Calculated properties

Crystal & Space group & Method & Remark & net magnetization [μB per atom] \\
\hline
Ag3TaSe4 & I-42m & PBE & - & 0.0 \\
NaHgSb & P63/mmc & PBE & - & 0.0 \\
CoICl & Cc & r2SCAN+U+rVV10 & - & 0.0 \\
Ti$_2$Fe$_3$Mg$_3$O$_{12}$ & P1 & r²SCAN & the magnetic order is undecided & 0.0 \\
MnRb$_3$O$_4$ & Cmc2$_1$ & PBE & - & 0.0 \\
LiZrCoSn & F-43m & PBE & - & 0.0 \\
KAlC$_2$O$_6$ & R$\bar{3}$m & r2SCAN+rVV10 & - & 0.0 \\
VLiO$_2$F$_2$ & P2/c & r2SCAN+U & - & 0.0 \\
Ta$_2$CdS$_4$ & P3m1 & r2SCAN+rVV10 & - & 0.0 \\
CaB$_2$C$_2$ & P4/mbm & r²SCAN & - & 0.0 \\
Cr$_2$VP$_3$ & P6$_3$/mmc & r²SCAN & - & 0.0 \\
MnCrO3 & Cc & r2SCAN+rVV10 & the magnetic order is undecided & 0.0 \\
Sc$_3$C$_2$Cl & C2/m & r2SCAN+rVV10 & - & 0.0 \\
PbCa & P4/mmm & r²SCAN & - & 0.0 \\
In$_4$FeMnO$_8$ & F$\bar{4}$3m & r2SCAN+U & the magnetic order is undecided & 0.1 \\
Mo$_3$Nb$_2$K$_4$O$_{16}$ & Fmm2 & r²SCAN & - & 0.0 \\